First-principles data

Calculations on Nb4CN3 in Pmm2 with LAK yield a mean density of states in a window of roughly ±0.2 eV centred on E$_{F}$ of 0.428 states/eV per atom.
Calculations on MgSn$_{2}$Bi$_{2}$ in #36 with PBEsol yield an atomic volume of 28 Å³/atom.
Calculations on CdZn$_{5}$S$_{4}$Te$_{2}$ in #8 with HSE06 yield a Cd-site bond length averaged over the 4 nearest neighbours of 2.547 Å.
Calculations on Nb$_{2}$AsP in #160 with MACE-MPA-0 (machine-learned potential) (remark: without LO-TO splitting) yield a top zone-centre optical mode of 324 cm^-1.
Calculations on BePb2SSe2 in P-3m1 with PBEsol yield a mean density of states in a window of roughly ±0.2 eV centred on E$_{F}$ of 0.079 states/eV per atom, an elastic tensor component C$_{11}$ of 59.50 GPa, an elastic tensor component C$_{12}$ of 65.73 GPa, an elastic tensor component C$_{13}$ of 55.97 GPa, an elastic tensor component C$_{33}$ of 116.4 GPa and an elastic tensor component C$_{44}$ of 32.60 GPa.
With HSE06, we obtain for Zr$_{2}$TiAu in #123 (+1.6% biaxial strain in the (100) plane, other dimensions held) a computed band-gap energy of 0.0 eV.
With PBEsol+DMFT, we obtain for MoP$_{2}$ in #227 a largest long-lived d-shell local moment in the paramagnetic state of 0.114 Bohr magnetons, a maximum instantaneous local moment of a d shell of 1.745 Bohr magnetons and a quasiparticle mass enhancement of 1.072.
Calculations on Cu2SnTe3 in Imm2 (-0.8% biaxial strain in the (001) plane) with HSE06 yield a strain energy per atom of 0.731 meV per atom and a ⟨σ$_{∥}$⟩ (tension positive) of -0.513 GPa.
Calculations on Ga$_{5}$P$_{4}$Sb in #44 (+0.5% biaxial strain in the (100) plane) with DD-r2SCANH yield a computed band-gap energy of 1.4 eV.
With MS-B86bl, we obtain for ZnHg3SeTe3 in R3m (remark: doubtful: the gap is so narrow that the bands may be crossed or inverted) a computed band-gap energy of 0.0 eV.
Calculations on MgZn$_{2}$Sc$_{2}$O$_{6}$ in #160 with r²SCAN yield a static dielectric constant κ of 14.
With MS-PBEl, we obtain for L12 CrNi3 in Pm-3m (+2% uniaxial strain along [001]) a computed band-gap energy of 0.0 eV.
Calculations on Ba$_{4}$Hg in #87 (on the lattice of Ba4Zn) with PET-OMat-S (machine-learned potential) (remark: without LO-TO splitting) yield a top zone-centre optical mode of 82 cm^-1.
With optPBE-vdW, we obtain for Sn$_{3}$Ge$_{3}$Se$_{2}$Te$_{4}$ in #8 an atomic volume of 30 Å³/atom.
With PBEsol, we obtain for Li$_{2}$TlP in #225 a bulk modulus B$_{0}$ of 45 GPa.
Calculations on AgAlTe$_{2}$ in #115 with PET-OMAD-S (machine-learned potential) yield an elastic tensor component C$_{44}$ of 21.91 GPa, a VRH Poisson's ratio of 0.348, a polycrystalline P-wave velocity of 3.608 km s⁻¹, a polycrystalline transverse sound velocity of 1.741 km s⁻¹ and an elastic-constant Debye temperature T$_{D}$ of 187.4 K.